First-principles data

Task: estimate the r²SCAN result for AgVO3 (P21/m).
Answer: mean electron mass 1.60 m_e

Q: What does r²SCAN give for CaAu9Al2 (I4_1/amd)?
A: The mean Bader charge (Ca) is 1.54 e, the mean Bader charge (Au) is -0.60 e and the mean Bader charge (Al) is 1.91 e.

Task: estimate the r²SCAN result for La2Au3Al (Fmmm).
Answer: electrons per atom (filled shells, Al 3p) 2.3 and band centre from the Fermi level (filled shells, Al 3p) -2.39 eV

Q: What does r2SCAN+rVV10 give for C12H11Br2NO2 (P-1)?
A: The elastic constant (C45) is 1.6 GPa, the elastic constant (C46) is -0.9 GPa and the elastic constant (C56) is -1.0 GPa.